Computed values

According to r2SCAN+rVV10, the reaction Si-N + HBr → Si-Br + H-N of one molecule with one Si-N bond in Hf₂Si₂O₅N₂ (amorphous) (at one 1.78 Å bond picked for a low transition state, with the attacked Si bonded to 2 O and 2 N, and the leaving N to 1 Si and 3 Hf at angles of 98°, 112° and 136° to the bond) (remark: a learned potential made the glass; other bonds change too) has a ΔE_ZPE (free gas + empty glass → pre-reactive complex) of 0.06 eV and a reaction-energy zero-point correction ΔZPE (free gas and pristine glass as reference) of 0.15 eV. According to r2SCAN+rVV10, the reaction Si-O + NH3 → Si-NH2 + H-O of one molecule with one Si-O bond in borosilicate glass with four B to 15 Si (modelled as Si30B8O72) (at one 1.62 Å bond picked for a low transition state, with the attacked Si bonded to 4 O, and the leaving O to 1 B and 1 Si at an angle of 126° to the bond) (remark: the glass is a bond-switching model) has a ΔE_ZPE (free gas + empty glass → pre-reactive complex) of 0.08 eV. At the r2SCAN+rVV10 level, the reaction Si-Si + CH3OH → Si-OCH3 + H-Si of one molecule with one Si-Si bond in a-Si:H (10% H, H₁₂Si₁₀₈ cell) (at one 2.38 Å bond picked as typical, with the attacked Si bonded to 4 Si, and the leaving Si to 4 Si at angles of 96°, 110° and 131° to the bond) (remark: a learned potential made the glass; some cells of the glass have a lower form) shows a ΔE_ZPE (free gas + empty glass → pre-reactive complex) of 0.05 eV. At the r2SCAN+rVV10 level, the reaction In-O + H2 → In-H + H-O of one molecule with one In-O bond in amorphous In2O3 (at one 2.13 Å bond picked for a low transition state, with the attacked In bonded to 5 O, and the leaving O to 4 In at angles of 102°, 112° and 141° to the bond) (remark: a learned potential made the glass; other bonds change too; includes a lasting rearrangement of the glass) shows a ΔE_ZPE (free gas + empty glass → pre-reactive complex) of 0.18 eV. According to r2SCAN+rVV10, the reaction Si-OH + H2S → Si-SH + H2O of one molecule with one Si-OH bond in amorphous SiO₂ with one OH group per six Si atoms (Si₃₆O₇₅H₆ model) (at one 1.62 Å bond picked for a low product, with the attacked Si bonded to 4 O, and the leaving O to 1 H and 1 Si at an angle of 118° to the bond) (remark: the glass is a bond-switching model) has a ΔE_ZPE (free gas + empty glass → pre-reactive complex) of 0.05 eV, a zero-point energy (ZPE) contribution to the transition state energy, referenced to the isolated molecule and the empty glass of 0.04 eV and a ZPE-corrected minus uncorrected reaction energy (relative to the free gas and the empty glass, by-product released to the gas phase) of 0.04 eV. According to r2SCAN+rVV10, the reaction P=O + HCl → P(Cl)-OH of one molecule with one P=O bond in borophosphosilicate glass (Si₂₈B₆P₄O₇₅, B:P:Si = 3:2:14) (at one 1.45 Å bond picked as typical, with the attacked P bonded to O at 1.45, O at 1.57, O at 1.57 and O at 1.58 Å, and the double bond's O to 1 P) (remark: the glass is a bond-switching model) has a ΔE_ZPE (free gas + empty glass → pre-reactive complex) of 0.06 eV, a zero-point energy (ZPE) contribution to the transition state energy, referenced to the isolated molecule and the empty glass of 0.14 eV and a reaction-energy zero-point correction ΔZPE (free gas and pristine glass as reference) of 0.16 eV. At the r2SCAN+rVV10 level, the reaction Y-O + NH3 → Y-NH2 + H-O of one molecule with one Y-O bond in amorphous Y2O3 (at one 2.21 Å bond picked as typical, with the attacked Y bonded to 6 O, and the leaving O to 4 Y at angles of 94°, 106° and 132° to the bond) (remark: a learned potential made the glass; other bonds change too; includes a lasting rearrangement of the glass) shows a ΔE_ZPE (free gas + empty glass → pre-reactive complex) of 0.09 eV. At the r2SCAN+rVV10 level, the reaction Sr-O + H2 → Sr-H + H-O of one molecule with one Sr-O bond in SrTiO₃ (amorphous) (at one 2.47 Å bond picked for a low product, with the attacked Sr bonded to 8 O, and the leaving O to 1 Ti and 2 Sr at angles of 102° and 117° to the bond) (remark: a learned potential made the glass; other bonds change too) shows a ΔE_ZPE (free gas + empty glass → pre-reactive complex) of 0.18 eV. At the r2SCAN+rVV10 level, the reaction Hf-O + H2 → Hf-H + H-O of one molecule with one Hf-O bond in amorphous HfAl2O5 (at one 2.11 Å bond picked as typical, with the attacked Hf bonded to 7 O, and the leaving O to 2 Al and 1 Hf at angles of 100° and 101° to the bond) (remark: a learned potential made the glass; other bonds change too) shows a ΔE_ZPE (free gas + empty glass → pre-reactive complex) of 0.20 eV. According to r2SCAN+rVV10, the reaction Sn-O + H2O → Sn-OH + H-O of one molecule with one Sn-O bond in ZnSnO₃ (amorphous) (at one 2.15 Å bond picked for a low transition state, with the attacked Sn bonded to 6 O, and the leaving O to 2 Sn and 1 Zn at angles of 102° and 103° to the bond) (remark: a learned potential made the glass; other bonds change too) has a ΔE_ZPE (free gas + empty glass → pre-reactive complex) of 0.08 eV. At the r2SCAN+rVV10 level, the reaction Zr-O + H2S → Zr-SH + H-O of one molecule with one Zr-O bond in ZrO₂ (amorphous) (at one 2.04 Å bond picked as typical, with the attacked Zr bonded to 6 O, and the leaving O to 3 Zr at angles of 106° and 142° to the bond) (remark: a learned potential made the glass; other bonds change too) shows a ΔE_ZPE (free gas + empty glass → pre-reactive complex) of 0.16 eV. At the r2SCAN+rVV10 level, the reaction Ge-Se + HF → Ge-F + H-Se of one molecule with one Ge-Se bond in GeSe (amorphous) (at one 2.4 Å bond picked as typical, with the attacked Ge bonded to 4 Se, and the leaving Se to 2 Ge at an angle of 98° to the bond) (remark: a learned potential made the glass) shows a ΔE_ZPE (free gas + empty glass → pre-reactive complex) of 0.04 eV and a reaction-energy zero-point correction ΔZPE (free gas and pristine glass as reference) of 0.00 eV. According to r2SCAN+rVV10, the reaction Si-N + CH3OH → Si-OCH3 + H-N of one molecule with one Si-N bond in Si₂N₂O (amorphous) (at one 1.75 Å bond picked as typical, with the attacked Si bonded to 1 O and 3 N, and the leaving N to 3 Si at angles of 87° and 134° to the bond) (remark: a learned potential made the glass; other bonds change too) has a ΔE_ZPE (free gas + empty glass → pre-reactive complex) of 0.14 eV. According to r2SCAN+rVV10, the reaction Ti-O + HCl → Ti-Cl + H-O of one molecule with one Ti-O bond in TiO₂ (amorphous) (at one 1.92 Å bond picked for a low transition state, with the attacked Ti bonded to 5 O, and the leaving O to 3 Ti at angles of 101° and 131° to the bond) (remark: a learned potential made the glass) has a ΔE_ZPE (free gas + empty glass → pre-reactive complex) of 0.06 eV. According to r2SCAN+rVV10, the reaction Si-O + H2S → Si-SH + H-O of one molecule with one Si-O bond in OSG (SiCOH) with one methyl group per three Si atoms (modeled as Si₃₀C₁₀O₅₅H₃₀) (at one 1.62 Å bond picked as typical, with the attacked Si bonded to 4 O, and the leaving O to 2 Si at an angle of 137° to the bond) (remark: the glass is a bond-switching model) has a ΔE_ZPE (free gas + empty glass → pre-reactive complex) of 0.07 eV. At the r2SCAN+rVV10 level, the reaction Si-O + H2S → Si-SH + H-O of one molecule with one Si-O bond in amorphous silicon oxycarbide with 9% C and no H (modelled as Si42C10O64) (at one 1.68 Å bond picked for a low transition state, with the attacked Si bonded to 3 O and 1 C, and the leaving O to 2 Si at an angle of 125° to the bond) (remark: the glass is a bond-switching model) shows a ΔE_ZPE (free gas + empty glass → pre-reactive complex) of 0.04 eV, a zero-point energy (ZPE) contribution to the transition state energy, referenced to the isolated molecule and the empty glass of -0.01 eV and a reaction-energy zero-point correction ΔZPE (free gas and pristine glass as reference) of 0.15 eV. According to r2SCAN+rVV10, the reaction Ge-Se + NH3 → Ge-NH2 + H-Se of one molecule with one Ge-Se bond in GeSe₂ (amorphous) (at one 2.35 Å bond picked as typical, with the attacked Ge bonded to 4 Se, and the leaving Se to 2 Ge at an angle of 107° to the bond) (remark: a learned potential made the glass) has a ΔE_ZPE (free gas + empty glass → pre-reactive complex) of 0.08 eV and a reaction-energy zero-point correction ΔZPE (free gas and pristine glass as reference) of -0.05 eV. At the r2SCAN+rVV10 level, the reaction Si-H + H2S → Si-SH + H2 of one molecule with one Si-H bond in non-crystalline SiC hydrogenated to 42 at.% H (cell formula Si₄₀C₄₄H₆₀) (at one 1.49 Å bond picked for a low transition state, with the attacked Si bonded to 1 H and 3 C, and the leaving H to 1 Si) (remark: the glass is a bond-switching model) shows a ΔE_ZPE (free gas + empty glass → pre-reactive complex) of 0.07 eV, a zero-point energy (ZPE) contribution to the transition state energy, referenced to the isolated molecule and the empty glass of -0.01 eV and a ZPE-corrected minus uncorrected reaction energy (relative to the free gas and the empty glass, by-product released to the gas phase) of -0.09 eV.